Computed values

Compound	Space group	Case	Functional	Remark	Result
Ge4C	R3m	+2% biaxial strain in the (0001) plane	r2SCAN	-	lowest q = 0 optical phonon frequency ν_opt (minus sign if imaginary) 54.13 cm⁻¹
InAl3As3Bi	P3m1	-	PBEsol	-	bulk modulus K 58 GPa
Sr3Ag2Mg2P4	P-3m1	+1% biaxial strain in the (10-10) plane	CAM-B3LYP	-	calculated E_gap 3.32 eV
Cu4RuTi3	P4/mmm	-	PBEsol	without LO-TO splitting	highest Γ-point phonon frequency 320 cm⁻¹
Ag3ScSr2	P4/mmm	-	r2SCAN+D3(BJ)+SOC	-	formation energy from the elements -0.20 eV atom⁻¹
Cu3As (copper(I) arsenide)	P6322	-	r2SCAN	-	lowest q = 0 optical phonon frequency ν_opt (minus sign if imaginary) -51.96 cm⁻¹
Ti2CN4	P-3m1	-	PBEsol	-	total (electronic + ionic) dielectric constant 29.9
PtCl3I	C2/m	+1.2% biaxial strain in the (001) plane	rVV10	-	maximum first-shell Cl–neighbour separation r_max 2.477 Å; strain component in the direction normal to (001) -1.601 %
Ru2NbTi	Cmcm	-	HISS	-	calculated E_gap 0.00 eV
Zn3Hg2STe4	R3m	-	PBEsol	-	formation energy from the elements -0.30 eV atom⁻¹
ZnCdSe2	Pmc21	-	r2SCAN	-	lowest q = 0 optical phonon frequency ν_opt (minus sign if imaginary) 37.19 cm⁻¹; directionally averaged lattice thermal conductivity κL at room temperature 6.073 W m-1 K-1; average κL at room temperature (isotopically pure) 6.202 W m-1 K-1
Ga2In2AsSb3	Cm	at 3 GPa	r2SCAN	-	V/N 28.8 Å³ per atom
GaMn2Si	P4/mmm	-	PET-OMat-S (machine-learned potential)	-	single-crystal elastic constant C44 59.98 GPa; Poisson's ratio νH in the Hill approximation 0.355; polycrystalline P-wave velocity 5.521 km/s; aggregate shear-wave velocity VS 2.617 km/s; Debye temperature from elastic wave velocities 376.8 K
RbC	Immm	-	PBEsol	without LO-TO splitting	highest Γ-point phonon frequency 1833 cm⁻¹
Hf2WGa3	R-3m	-	r2SCAN+SOC	-	formation energy from the elements -0.37 eV atom⁻¹
Na2AlGaSe4	I-4	-	r2SCAN-L	-	V/N 25.9 Å³ per atom